First-principles data

According to scalar-relativistic CCSD(T), an isolated pair of neutral Cu and Lu atoms (lowest electronic state found, head-on collision, by centre-of-mass energy) (remark: not checked against measurements; less sure, as one determinant describes the pair poorly) has a distance of closest approach (at 30 eV) of 1.315 Å, a distance of closest approach (at 100 eV) of 1.066 Å and a distance of closest approach (at 300 eV) of 0.850 Å.
At the scalar-relativistic CCSD(T) level, a pair of neutral Ti and Cu atoms in vacuum (head-on impact, CM-frame energies, lowest electronic state obtained) (remark: not checked against measurements) shows a distance of closest approach (at 100 eV) of 0.934 Å, a distance of closest approach (at 300 eV) of 0.712 Å, a distance of closest approach (at 1000 eV) of 0.516 Å and a distance of closest approach (at 3000 eV) of 0.3541 Å.
At the scalar-relativistic CCSD(T) level, a pair of neutral Ti and Rh atoms in vacuum (head-on impact, CM-frame energies, lowest electronic state obtained) (remark: not checked against measurements) shows a distance of closest approach (at 30 eV) of 1.221 Å, a distance of closest approach (at 100 eV) of 1.004 Å, a distance of closest approach (at 300 eV) of 0.800 Å, a distance of closest approach (at 1000 eV) of 0.592 Å and a distance of closest approach (at 3000 eV) of 0.4072 Å.
According to scalar-relativistic ωB97M-V, a pair of neutral Kr and Hf atoms in vacuum (head-on impact, CM-frame energies, lowest electronic state obtained) (remark: not checked against measurements; lacks spin-orbit coupling, which matters here) has a distance of closest approach (at 1 eV) of 2.475 Å, a distance of closest approach (at 3 eV) of 2.154 Å, a distance of closest approach (at 10 eV) of 1.812 Å, a distance of closest approach (at 30 eV) of 1.507 Å and a distance of closest approach (at 100 eV) of 1.191 Å.
According to scalar-relativistic PBE0, a pair of neutral Mg and Nb atoms in vacuum (head-on impact, CM-frame energies, lowest electronic state obtained) (remark: not checked against measurements) has a distance of closest approach (at 1000 eV) of 0.4994 Å and a distance of closest approach (at 3000 eV) of 0.3274 Å.
According to scalar-relativistic PBE0, a pair of neutral C and K atoms in vacuum (head-on impact, CM-frame energies, lowest electronic state obtained) (remark: not checked against measurements) has a distance of closest approach (at 1 eV) of 1.716 Å, a distance of closest approach (at 3 eV) of 1.516 Å, a distance of closest approach (at 10 eV) of 1.211 Å, a distance of closest approach (at 30 eV) of 0.972 Å, a distance of closest approach (at 100 eV) of 0.739 Å and a distance of closest approach (at 300 eV) of 0.518 Å.
According to scalar-relativistic CCSD(T), a pair of neutral Ti and La atoms in vacuum (head-on impact, CM-frame energies, lowest electronic state obtained) (remark: not checked against measurements; less sure, as one determinant describes the pair poorly) has a distance of closest approach (at 1 eV) of 1.920 Å, a distance of closest approach (at 3 eV) of 1.817 Å and a distance of closest approach (at 10 eV) of 1.629 Å.
According to scalar-relativistic Hartree-Fock, a pair of neutral Ti and Nb atoms in vacuum (head-on impact, CM-frame energies, lowest electronic state obtained) (remark: not checked against measurements) has a distance of closest approach (at 3000 eV) of 0.3967 Å.
According to scalar-relativistic CCSD(T), a pair of neutral F and Mo atoms in vacuum (head-on impact, CM-frame energies, lowest electronic state obtained) (remark: not checked against measurements) has a distance of closest approach (at 1000 eV) of 0.4552 Å.
According to scalar-relativistic CCSD(T), a pair of neutral Re and Bi atoms in vacuum (head-on impact, CM-frame energies, lowest electronic state obtained) (remark: not checked against measurements; lacks spin-orbit coupling, which matters here) has a distance of closest approach (at 1 eV) of 2.114 Å, a distance of closest approach (at 3 eV) of 2.015 Å, a distance of closest approach (at 10 eV) of 1.833 Å, a distance of closest approach (at 30 eV) of 1.606 Å and a distance of closest approach (at 100 eV) of 1.311 Å.
According to scalar-relativistic CCSD(T), a pair of neutral Ne and Zn atoms in vacuum (head-on impact, CM-frame energies, lowest electronic state obtained) (remark: not checked against measurements) has a distance of closest approach (at 1 eV) of 2.006 Å, a distance of closest approach (at 3 eV) of 1.649 Å, a distance of closest approach (at 10 eV) of 1.335 Å, a distance of closest approach (at 30 eV) of 1.096 Å, a distance of closest approach (at 100 eV) of 0.853 Å and a distance of closest approach (at 300 eV) of 0.623 Å.
At the scalar-relativistic PBE0 level, a pair of neutral P and Ir atoms in vacuum (head-on impact, CM-frame energies, lowest electronic state obtained) (remark: not checked against measurements) shows a distance of closest approach (at 1000 eV) of 0.580 Å and a distance of closest approach (at 3000 eV) of 0.4081 Å.
According to scalar-relativistic PBE0, a pair of neutral Si and K atoms in vacuum (head-on impact, CM-frame energies, lowest electronic state obtained) (remark: not checked against measurements) has a distance of closest approach (at 1 eV) of 2.113 Å, a distance of closest approach (at 3 eV) of 1.888 Å, a distance of closest approach (at 10 eV) of 1.535 Å, a distance of closest approach (at 30 eV) of 1.245 Å, a distance of closest approach (at 100 eV) of 0.951 Å and a distance of closest approach (at 300 eV) of 0.660 Å.
At the scalar-relativistic MP2 level, a pair of neutral Ag and I atoms in vacuum (head-on impact, CM-frame energies, lowest electronic state obtained) (remark: not checked against measurements; less sure, as one determinant describes the pair poorly) shows a distance of closest approach (at 300 eV) of 0.987 Å.
At the scalar-relativistic ωB97M-V level, a pair of neutral Mg and I atoms in vacuum (head-on impact, CM-frame energies, lowest electronic state obtained) (remark: not checked against measurements) shows a distance of closest approach (at 1000 eV) of 0.535 Å and a distance of closest approach (at 3000 eV) of 0.3589 Å.
At the scalar-relativistic r²SCAN level, a pair of neutral Rh and Lu atoms in vacuum (head-on impact, CM-frame energies, lowest electronic state obtained) (remark: not checked against measurements) shows a distance of closest approach (at 1 eV) of 1.675 Å, a distance of closest approach (at 3 eV) of 1.630 Å, a distance of closest approach (at 10 eV) of 1.522 Å, a distance of closest approach (at 30 eV) of 1.362 Å, a distance of closest approach (at 100 eV) of 1.142 Å and a distance of closest approach (at 300 eV) of 0.931 Å.
According to scalar-relativistic ωB97M-V, a pair of neutral C and Tl atoms in vacuum (head-on impact, CM-frame energies, lowest electronic state obtained) (remark: not checked against measurements) has a distance of closest approach (at 300 eV) of 0.672 Å, a distance of closest approach (at 1000 eV) of 0.461 Å and a distance of closest approach (at 3000 eV) of 0.3052 Å.
At the scalar-relativistic Hartree-Fock level, an isolated pair of neutral C and As atoms (lowest electronic state found, head-on collision, by centre-of-mass energy) (remark: not checked against measurements) shows a distance of closest approach (at 1 eV) of 1.401 Å, a distance of closest approach (at 3 eV) of 1.334 Å, a distance of closest approach (at 10 eV) of 1.200 Å, a distance of closest approach (at 30 eV) of 1.024 Å, a distance of closest approach (at 100 eV) of 0.777 Å and a distance of closest approach (at 300 eV) of 0.557 Å.
At the scalar-relativistic r²SCAN level, a pair of neutral Ag and Cs atoms in vacuum (head-on impact, CM-frame energies, lowest electronic state obtained) (remark: not checked against measurements) shows a distance of closest approach (at 1 eV) of 2.200 Å, a distance of closest approach (at 3 eV) of 2.040 Å, a distance of closest approach (at 10 eV) of 1.787 Å, a distance of closest approach (at 30 eV) of 1.525 Å, a distance of closest approach (at 100 eV) of 1.236 Å and a distance of closest approach (at 300 eV) of 0.991 Å.
According to scalar-relativistic MP2, a pair of neutral Ar and Re atoms in vacuum (head-on impact, CM-frame energies, lowest electronic state obtained) (remark: not checked against measurements) has a distance of closest approach (at 300 eV) of 0.838 Å and a distance of closest approach (at 1000 eV) of 0.602 Å.
According to scalar-relativistic r²SCAN, an isolated pair of neutral Ti and Ga atoms (lowest electronic state found, head-on collision, by centre-of-mass energy) (remark: not checked against measurements; r2SCAN's free Ti atom has a configuration that isn't the lowest in CCSD(T)) has a distance of closest approach (at 1 eV) of 1.885 Å, a distance of closest approach (at 3 eV) of 1.760 Å, a distance of closest approach (at 10 eV) of 1.521 Å, a distance of closest approach (at 30 eV) of 1.262 Å and a distance of closest approach (at 100 eV) of 0.988 Å.
According to scalar-relativistic CCSD(T), an isolated pair of neutral Rb and Te atoms (lowest electronic state found, head-on collision, by centre-of-mass energy) (remark: not checked against measurements) has a distance of closest approach (at 1 eV) of 2.317 Å, a distance of closest approach (at 3 eV) of 2.167 Å, a distance of closest approach (at 10 eV) of 1.889 Å, a distance of closest approach (at 30 eV) of 1.576 Å, a distance of closest approach (at 100 eV) of 1.241 Å and a distance of closest approach (at 300 eV) of 0.952 Å.
According to scalar-relativistic r²SCAN, a pair of neutral Sr and Ag atoms in vacuum (head-on impact, CM-frame energies, lowest electronic state obtained) (remark: not checked against measurements) has a distance of closest approach (at 1 eV) of 2.115 Å, a distance of closest approach (at 3 eV) of 1.957 Å, a distance of closest approach (at 10 eV) of 1.703 Å, a distance of closest approach (at 30 eV) of 1.441 Å, a distance of closest approach (at 100 eV) of 1.155 Å and a distance of closest approach (at 300 eV) of 0.917 Å.
At the scalar-relativistic ωB97M-V level, an isolated pair of neutral Al and Sc atoms (lowest electronic state found, head-on collision, by centre-of-mass energy) (remark: not checked against measurements) shows a distance of closest approach (at 1 eV) of 2.058 Å, a distance of closest approach (at 3 eV) of 1.831 Å, a distance of closest approach (at 10 eV) of 1.490 Å, a distance of closest approach (at 30 eV) of 1.216 Å, a distance of closest approach (at 100 eV) of 0.932 Å and a distance of closest approach (at 300 eV) of 0.647 Å.